compound; space group; method; result
C8H12NNaO10; P-1; r2SCAN+rVV10; "G 7.8 GPa; modulus of elasticity in tension 20.8 GPa; Poisson's ratio ν 0.34; density ρ 1.70 g/cc; bulk modulus 20.4 GPa; universal anisotropy index (5G_V/G_R + K_V/K_R − 6) 1.5"
MgGa2GeN4; I-42m; r2SCAN; "electric field gradient V_zz at Mg 1.01 ×10²¹ V/m²; Mg quadrupolar asymmetry parameter η_Q 0.00; modulus of the magnesium nuclear quadrupole coupling e²Qq/h 4.86 MHz; position of the highest-frequency peak in the magnesium NQR spectrum 1.46 MHz; electric field gradient V_zz at Ga 1.27 ×10²¹ V/m²; Ga quadrupolar asymmetry parameter η_Q 0.00"
Cu2Sr2Zn15; R-3m; r2SCAN; ΔH_f -0.2 eV per atom
C11H6Li2N6O; Ima2; r2SCAN+rVV10; ΔH_f -0.1 eV per atom
CrF8Sn2Sr; Pmmm; r2SCAN+U shifted to the HSE06 gap; "long-wavelength refractive index 1.71; electronic dielectric constant 2.93; real refractive index (589 nm) 1.74; long-wavelength birefringence 0.011; birefringence at a wavelength of 589 nm 0.019; Abbe number (ν_d) 30"
Cl6Li2NaNp; R3; r2SCAN+U; "shortest Li–Cl bond length 2.49 angstrom; shortest Np–Cl bond length 2.74 angstrom; shortest Na–Cl bond length 2.76 angstrom"
AlKP; C2/m; r2SCAN; "effective electron mass in the b direction 0.38 mₑ; m_e* at 5° from a 0.39 mₑ; m_e* at 5° from the ab-plane normal 2.7 mₑ"
Co7La12Sc; R-3; r2SCAN; volume 28 A^3/atom